At the optB88-vdW//rev-vdW-DF2 level, the reaction Si2H6* → 2 SiH3* on Mo/Si-terminated tetragonal MoSi2(110) (remark: the same calculation in rev-vdW-DF2 missed its lab check; it probably has a faster way to split) shows an energy of the transition state relative to the gas-phase reactant of -1.56 eV.
According to HSE06 on r2SCAN geometries, a Ga atom (bonded to 4 O; 3.29 Å from the defect) at an O vacancy (charge 0; the missing O was bonded to 2 Ga and 1 Zn; nearest metals Ga at 1.4 Å, Ga at 1.6 Å, Zn at 2.2 Å, Ga at 3.3 Å and In at 3.3 Å) in low-density amorphous InGaZnO4 (5.24 g/cm³) (remark: such values missed their lab check; a learned potential made the glass) has a quadrupole coupling C_Q of ⁷¹Ga of -8.1 MHz.
According to HSE06-D3//r2SCAN+rVV10, H2S on bare alpha-MoO3(010) (intact molecule, surface coverage 0.77 nm^-2) (remark: not checked against measurements) has an adsorption energy (negative if bound) of -0.24 eV.
At the ωB97M-V//ωB97X-D3(BJ) level, gaseous Ni(MeCp)H⁺ (cation of: hydrido(methylcyclopentadienyl)nickel) shows a ground-state spin multiplicity of 2.